Computed values

According to DD-r2SCAN, substitutional Pd on the Ga site (Pd$_{Ga}$) in gallium mononitride (total magnetization (μB): 2 for q = -1, 1 for q = -2) (remark: such values missed their lab check) has a vertical photoionisation energy for electron release from charge state -2 of 0.99 eV and a vertical transition energy for radiative hole capture, initial charge state -2 of 2.70 eV.

According to ωB97X-D3(BJ), gaseous Al(NH2)2 (name: diamidoaluminium) has a charge on the Al atom from Hirshfeld population analysis (HPA) of 0.40 e, a Hirshfeld q(NH2) per ligand of -0.20 e, an unpaired spin population on aluminum from Hirshfeld analysis of 0.85 and a Hirshfeld spin population on each NH2 ligand of 0.07.

According to r2SCAN+rVV10, perovskite SrTiO3 ((110) film clamped to the lattice of SrRuO3, space group Cc) (remark: not checked against measurements; its symmetry isn't settled) has a proportion of the valence band edge derived from oxygen states of 0.98 and a titanium character of the conduction-band-edge states of 0.93.

According to HSE06-D3(BJ)//r2SCAN+rVV10, the reaction Hf* + F* + HI(g) → HfI* + HF(g) at the added Hf atom (originally bonded to 6 F) on HfF4(100) with one added HfF4 unit (1.52 nm² cell) (remark: not checked against measurements) has a ligand uptake energy (negative = exothermic) of 0.13 eV.